Computed values

We ran ωB97M-V without VV10//ωB97X-D3(BJ) on gaseous Sc(OMe) (name: methoxoscandium) and found that its dipole moment is 0.43 D.